bare (110) surface of NiAl, ordered monolayer of the carboxylic acid C19H38O2 (R-COOH → RCOO* + ½ H2, R = octadecyl), packing density 3.46 molecules/nm², 2 per supercell by r2SCAN+rVV10 on rev-vdW-DF2 geometries (remark: not checked against measurements) → SAM formation energy per molecule vs the unfunctionalized surface and gas-phase precursor (negative if exothermic) -2.93 eV, work function of the unfunctionalized surface 4.86 eV
adsorbate-free hexagonal-phase La2O3(0001), ordered monolayer of the thiol C18H38S (R-SH → RS* + H*, R = octadecyl, H* on a surface anion), packing density 2.99 molecules/nm², 2 per supercell by rev-vdW-DF2 (remark: not checked against measurements; includes a rearrangement of the surface) → SAM formation energy per molecule vs the unfunctionalized surface and gas-phase precursor (negative if exothermic) -2.51 eV, reaction energy per unit area relative to the uncoated surface and gas-phase molecules (negative = favorable) -7.5 eV/nm²
bare tetragonal SrTiO3(001), TiO2-ended, ordered monolayer of the thiol C6H6S (R-SH → RS* + H*, R = phenyl, H* on a surface anion), packing density 4.95 molecules/nm², 3 per supercell by BEEF-vdW on rev-vdW-DF2 geometries (remark: not checked against measurements; not every molecule is bonded to the surface; protons moved, so the layer isn't quite the equation's product) → SAM formation energy per molecule vs the unfunctionalized surface and gas-phase precursor (negative if exothermic) -0.81 eV
pristine Al(111), ordered monolayer of the thiol C6H6S (R-SH → RS* + ½ H2, R = phenyl), packing density 3.63 molecules/nm², 1 per supercell by r2SCAN+rVV10 on rev-vdW-DF2 geometries (remark: not checked against measurements; a thicker slab binds a little more weakly) → SAM formation energy per molecule vs the unfunctionalized surface and gas-phase precursor (negative if exothermic) -1.39 eV
bare Mo(110), ordered monolayer of the alcohol C8H18O (R-OH → RO* + ½ H2, R = octyl), 3.58 molecules per nm², 1 per cell by BEEF-vdW on rev-vdW-DF2 geometries (remark: not checked against measurements) → SAM formation energy per molecule vs the unfunctionalized surface and gas-phase precursor (negative if exothermic) -1.88 eV, work function of the unfunctionalized surface 4.79 eV
pristine Nb(110), ordered monolayer of the carboxylic acid C13H26O2 (R-COOH → RCOO* + ½ H2, R = dodecyl), packing density 4.34 molecules/nm², 1 per supercell by rev-vdW-DF2 (remark: not checked against measurements; a carboxylate has bent over, and binds through its carbon too) → SAM formation energy per molecule vs the unfunctionalized surface and gas-phase precursor (negative if exothermic) -4.08 eV, reaction energy per unit area relative to the uncoated surface and gas-phase molecules (negative = favorable) -17.7 eV/nm²
α-quartz SiO2(0001) with 9.7 geminal silanols per nm², ordered monolayer of the aminosilane C15H36N2Si (O-H* + R-SiMe2(NMe2) → O-SiMe2R* + HNMe2, R = 11-aminoundecyl), 1.95 molecules per nm², 2 per cell by optB88-vdW on rev-vdW-DF2 geometries (remark: not checked against measurements) → SAM formation energy per molecule vs the unfunctionalized surface and gas-phase precursor (negative if exothermic) -1.75 eV
pristine Rh(111), ordered monolayer of the carboxylic acid C13H10O2 (R-COOH → RCOO* + ½ H2, R = biphenyl-4-yl), packing density 3.22 molecules/nm², 1 per supercell by optB88-vdW on rev-vdW-DF2 geometries (remark: not checked against measurements) → SAM formation energy per molecule vs the unfunctionalized surface and gas-phase precursor (negative if exothermic) -1.68 eV
pristine Au(111), ordered monolayer of the thiol C11H24OS (R-SH → RS* + ½ H2, R = 11-hydroxyundecyl), packing density 4.58 molecules/nm², 1 per supercell by rev-vdW-DF2 (remark: not checked against measurements; without the metal adatoms that real thiolates bind; without the herringbone reconstruction) → SAM formation energy per molecule vs the unfunctionalized surface and gas-phase precursor (negative if exothermic) -1.51 eV, reaction energy per unit area relative to the uncoated surface and gas-phase molecules (negative = favorable) -6.9 eV/nm²
pristine Ta(110), ordered monolayer of the carboxylic acid C7H6O2 (R-COOH → RCOO* + ½ H2, R = phenyl), packing density 5.21 molecules/nm², 2 per supercell by optB88-vdW on rev-vdW-DF2 geometries (remark: not checked against measurements; a carboxylate has bent over, and binds through its carbon too) → SAM formation energy per molecule vs the unfunctionalized surface and gas-phase precursor (negative if exothermic) -3.31 eV
clean wurtzite ZnO(10-10) slab, ordered monolayer of the sulfonic acid C6H6O3S (R-SO3H → RSO3* + H*, R = phenyl, H* on a surface anion), packing density 2.98 molecules/nm², 1 per supercell by BEEF-vdW on rev-vdW-DF2 geometries (remark: not checked against measurements) → SAM formation energy per molecule vs the unfunctionalized surface and gas-phase precursor (negative if exothermic) -2.68 eV
H-terminated Si(110) (one H per surface Si atom), ordered monolayer of the alkyne C20H38 (Si-H* + R-C≡CH → Si-CH=CHR*, R = octadecyl), packing density 4.79 molecules/nm², 2 per supercell by r2SCAN+rVV10 on rev-vdW-DF2 geometries (remark: not checked against measurements) → SAM formation energy per molecule vs the unfunctionalized surface and gas-phase precursor (negative if exothermic) -3.56 eV
adsorbate-free rutile-type SnO2(110), ordered monolayer of the carboxylic acid C3H6O2 (R-COOH → RCOO* + H*, R = ethyl, H* on a surface anion), packing density 2.33 molecules/nm², 1 per supercell by BEEF-vdW on rev-vdW-DF2 geometries (remark: not checked against measurements; sensitive to the slab's thickness) → SAM formation energy per molecule vs the unfunctionalized surface and gas-phase precursor (negative if exothermic) -2.29 eV
bare (100) surface of TiC, ordered monolayer of the thiol C18H38S (R-SH → RS* + ½ H2, R = octadecyl), packing density 4.29 molecules/nm², 2 per supercell by rev-vdW-DF2 (remark: not checked against measurements) → SAM formation energy per molecule vs the unfunctionalized surface and gas-phase precursor (negative if exothermic) -2.17 eV, reaction energy per unit area relative to the uncoated surface and gas-phase molecules (negative = favorable) -9.3 eV/nm², work function of the unfunctionalized surface 4.73 eV
bare anatase TiO2(101), ordered monolayer of the thiol C6H5F9S (R-SH → RS* + H*, R = 1H,1H,2H,2H-perfluorohexyl, H* on a surface anion), 2.58 molecules per nm², 1 per cell by optB88-vdW on rev-vdW-DF2 geometries (remark: not checked against measurements; protons moved, so the layer isn't quite the equation's product) → SAM formation energy per molecule vs the unfunctionalized surface and gas-phase precursor (negative if exothermic) -1.61 eV
bare (10-10) surface of AlN, ordered monolayer of the thiol C12H23F3S (R-SH → RS* + H*, R = 12,12,12-trifluorododecyl, H* on a surface anion), packing density 4.32 molecules/nm², 2 per supercell by optB88-vdW on rev-vdW-DF2 geometries (remark: not checked against measurements) → SAM formation energy per molecule vs the unfunctionalized surface and gas-phase precursor (negative if exothermic) -4.40 eV